First-principles data

| Compound | Symmetry | System | Functional | Result |
|---|---|---|---|---|
| Mg3Ca | P63/mmc | on the lattice of Mg3Y | DFT-PBEsol | mean density of states in a window of roughly ±0.2 eV centred on E_F 0.631 states/eV per atom |
| VPdNi2Ge2 | No. 99 | - | DFT-PBEsol | mean density of states in a window of roughly ±0.2 eV centred on E_F 0.938 states/eV per atom; G_Hill 55.68 GPa; E_Hill 151.8 GPa; C11 221.7 GPa; C12 159.3 GPa; C13 156.7 GPa |